DFT results

According to r²SCAN, Zr2SiSe (Cmcm, no. 63) has a shear modulus G of 59 GPa and an E of 150 GPa.
At the r²SCAN level, ordered Ta0.5Nb0.5SiSb (P4mm, no. 99) shows a shear modulus G of 106 GPa and an E of 255 GPa.
According to r²SCAN, SrAlSiN3 (Cc, no. 9) has a shear modulus G of 102 GPa and an E of 255 GPa.
At the r²SCAN level, corundum-type indium sesquioxide shows a shear modulus G of 68 GPa and an E of 182 GPa. Experimentally, In2O3 (phase not stated) has a Young's modulus of 160.03 GPa (film, 298 K, crystallised by plasma bombardment at -800 V bias, on glass, 30 nm indentation depth, nanoindentation).
At the r2SCAN+rVV10 level, RbBa3Te3Br (P4/mmm, no. 123) shows a shear modulus G of 15 GPa and an E of 38 GPa.
According to r²SCAN, BaCaSiO4 (Pnma, no. 62) has a shear modulus G of 49 GPa and an E of 126 GPa.
According to r2SCAN+D4, TaWSe4 (P2/m, no. 10) has a shear modulus G of 27 GPa and an E of 65 GPa.
At the r2SCAN+rVV10 level, TlAs (F-43m, no. 216) shows a shear modulus G of 22 GPa and an E of 56 GPa.
According to r²SCAN, MnMoN2 (Pbcm, no. 57) has a shear modulus G of 126 GPa and an E of 325 GPa.
At the r²SCAN level, Y2Os3BeSi4 (P-4m2, no. 115) shows a shear modulus G of 75 GPa and an E of 194 GPa.
At the r2SCAN+rVV10 level, Ga2AlS4 (R-3m) shows a shear modulus G of 24 GPa and an E of 60 GPa.
At the r2SCAN+rVV10 level, MgZnBeTe3 (P61) shows a shear modulus G of 23 GPa and an E of 59 GPa.
At the r²SCAN level, Rb2Ni9In11 (R-3m, no. 166) shows a shear modulus G of 26 GPa and an E of 62 GPa.
At the r²SCAN level, Hf4Ag2AlN2 (P63/mmc) shows a shear modulus G of 78 GPa and an E of 199 GPa.
At the r²SCAN level, Ti2Co3Ni3 (P6_3/mmc, no. 194) shows a shear modulus G of 84 GPa and an E of 222 GPa.
At the r2SCAN+rVV10 level, KHTe2O6F2 (P1, no. 1) shows a shear modulus G of 26 GPa and an E of 65 GPa.
At the r2SCAN+rVV10 level, Ta11Se2S3 (P2_1/m, no. 11) shows a shear modulus G of 70 GPa and an E of 176 GPa.
At the r2SCAN+rVV10 level, CaTh2N3F (R-3m, no. 166) shows a shear modulus G of 57 GPa and an E of 151 GPa.
At the r²SCAN level, BaCa5YBi2AlO6 (Cmcm, no. 63) shows a shear modulus G of 29 GPa and an E of 73 GPa.
According to r²SCAN, Ni13Pd4PtIn6N4 (P4/mmm) has a shear modulus G of 63 GPa and an E of 171 GPa.
At the r²SCAN level, ZrSnO4 (Cmmm, no. 65) shows a shear modulus G of 98 GPa and an E of 254 GPa.
According to r2SCAN+rVV10, MgInAsTe (Pmn2_1, no. 31) has a shear modulus G of 19 GPa and an E of 50 GPa.
At the r2SCAN+rVV10 level, Mo2Te3S (P63/mmc) shows a shear modulus G of 28 GPa and an E of 69 GPa.
According to r²SCAN, CoNi8Ga3 (C2/m) has a shear modulus G of 87 GPa and an E of 227 GPa.